Simulation summary

compound, symmetry, functional, remark, E_form [eV/atom], experiment
LiTiNO, "P-6m2, hexagonal", RPA@r²SCAN, -, -1.99, -
Li4Sr3SnGeN6, "Cm, monoclinic", DFT-LDA, -, -0.95, -
Nb3TiCN3, "P4mm, tetragonal", r²SCAN+SOC, doubtful: it includes the strain energy of another functional's geometry, -1.20, -
LuRhH6, "R-3m, rhombohedral", DFT-LDA, -, -0.51, -
W3MoC2Si2, "P3m1, trigonal", PET-OMat-S (machine-learned potential), -, 0.00, -
RuCuGa, P4/nmm, vdW-DF-cx, doubtful: it includes the strain energy of another functional's geometry, -0.11, -
SrWF6, "P312, trigonal", r²SCAN, -, -3.05, -
pyrite-type osmium diselenide, -, DFT-LDA, doubtful: it includes the strain energy of another functional's geometry, -0.26, formation enthalpy -120.1 kJ/mol (298.15 K)